PBEsol gives Ag2SrTe2 [I4/mmm] an elastic stiffness coefficient c13 of 34.14 GPa, an elastic stiffness coefficient c33 of 95.76 GPa, an elastic stiffness coefficient c44 of 8.61 GPa, a Hill-averaged Poisson ratio of 0.357, an isotropic aggregate VP of 3.182 km/s and a speed of sound (shear waves, polycrystal) of 1.501 km/s.

LDA predicts that PdTl2F6 [P-3m1] has an elastic stiffness coefficient c13 of 32.93 GPa, an elastic stiffness coefficient c33 of 54.86 GPa, an elastic stiffness coefficient c44 of 18.85 GPa, a Hill-averaged Poisson ratio of 0.327, an isotropic aggregate VP of 2.929 km/s and a speed of sound (shear waves, polycrystal) of 1.486 km/s.

r²SCAN gives Cl2CsTl [R3m] an elastic stiffness coefficient c13 of 14.70 GPa, an elastic stiffness coefficient c33 of 29.46 GPa, an elastic stiffness coefficient c44 of 10.65 GPa and a Hill-averaged Poisson ratio of 0.347.

PBEsol predicts that HfPdTaTi [P4mm] has an elastic stiffness coefficient c13 of 139.4 GPa, an elastic stiffness coefficient c33 of 191.8 GPa, an elastic stiffness coefficient c44 of 81.16 GPa and a Hill-averaged Poisson ratio of 0.378.

PBEsol predicts that BaBiFMg [P4/nmm] has an elastic stiffness coefficient c13 of 28.90 GPa, an elastic stiffness coefficient c33 of 45.06 GPa, an elastic stiffness coefficient c44 of 28.61 GPa, a Hill-averaged Poisson ratio of 0.251, an isotropic aggregate VP of 3.377 km/s and a speed of sound (shear waves, polycrystal) of 1.946 km/s.

PBEsol gives AuAg2Sn [I-4m2] an elastic stiffness coefficient c13 of 105.4 GPa, an elastic stiffness coefficient c33 of 130.4 GPa, an elastic stiffness coefficient c44 of 34.95 GPa, a Hill-averaged Poisson ratio of 0.408, an isotropic aggregate VP of 3.355 km/s and a speed of sound (shear waves, polycrystal) of 1.320 km/s.

PBEsol gives MgMnNNi2 [P4/mmm] an elastic stiffness coefficient c13 of 91.49 GPa, an elastic stiffness coefficient c33 of 375.2 GPa, an elastic stiffness coefficient c44 of 75.46 GPa, a maximum local spin moment of 1.833 μB, a Hill-averaged Poisson ratio of 0.281 and an isotropic aggregate VP of 6.686 km/s.

rVV10 gives Cl6Li2Te [P-31m] an elastic stiffness coefficient c13 of 7.83 GPa, an elastic stiffness coefficient c33 of 25.27 GPa, an elastic stiffness coefficient c44 of 5.37 GPa and a Hill-averaged Poisson ratio of 0.276.

PBEsol gives Mo2TaTi [P4mm] an elastic stiffness coefficient c13 of 141.7 GPa, an elastic stiffness coefficient c33 of 288.3 GPa, an elastic stiffness coefficient c44 of 70.00 GPa, a Hill-averaged Poisson ratio of 0.328, an isotropic aggregate VP of 5.335 km/s and a speed of sound (shear waves, polycrystal) of 2.697 km/s.

PBEsol gives Na2InGaSe4 [I-4] an elastic stiffness coefficient c13 of 24.97 GPa, an elastic stiffness coefficient c33 of 22.07 GPa, an elastic stiffness coefficient c44 of 14.17 GPa, a Hill-averaged Poisson ratio of 0.365, an isotropic aggregate VP of 3.008 km/s and a speed of sound (shear waves, polycrystal) of 1.386 km/s.

PBEsol predicts that BiLiO6Zr2 [R3] has an elastic stiffness coefficient c13 of 51.25 GPa, an elastic stiffness coefficient c33 of 155.8 GPa, an elastic stiffness coefficient c44 of 36.40 GPa and a Hill-averaged Poisson ratio of 0.308.

PBEsol predicts that C7Cr3Ta4 [R3] has an elastic stiffness coefficient c13 of 188.7 GPa, an elastic stiffness coefficient c33 of 487.1 GPa, an elastic stiffness coefficient c44 of 213.3 GPa, a maximum local spin moment of 1.575 μB and a Hill-averaged Poisson ratio of 0.232.

PBEsol predicts that Sc2BiSe [R-3m] has an elastic stiffness coefficient c13 of 59.31 GPa, an elastic stiffness coefficient c33 of 119.2 GPa, an elastic stiffness coefficient c44 of 60.73 GPa, a Hill-averaged Poisson ratio of 0.266, an isotropic aggregate VP of 4.374 km/s and a speed of sound (shear waves, polycrystal) of 2.471 km/s.

PBEsol predicts that Co4FeGa5 [P4/mmm] has an elastic stiffness coefficient c13 of 156.6 GPa, an elastic stiffness coefficient c33 of 290.6 GPa, an elastic stiffness coefficient c44 of 124.5 GPa, a maximum local spin moment of 0.202 μB, a Hill-averaged Poisson ratio of 0.299 and an isotropic aggregate VP of 5.931 km/s.

PBEsol gives Ba2SrS3 [P-3m1] an elastic stiffness coefficient c13 of 35.02 GPa, an elastic stiffness coefficient c33 of 76.80 GPa, an elastic stiffness coefficient c44 of 37.28 GPa, a Hill-averaged Poisson ratio of 0.257, an isotropic aggregate VP of 4.502 km/s and a speed of sound (shear waves, polycrystal) of 2.576 km/s.

PBEsol gives Al5PAsSb3 [R3m] an elastic stiffness coefficient c13 of 33.26 GPa, an elastic stiffness coefficient c33 of 121.0 GPa, an elastic stiffness coefficient c44 of 28.67 GPa, a Hill-averaged Poisson ratio of 0.272, an estimated Vickers hardness (empirical correlation) of 4.942 GPa and an isotropic aggregate VP of 5.197 km/s.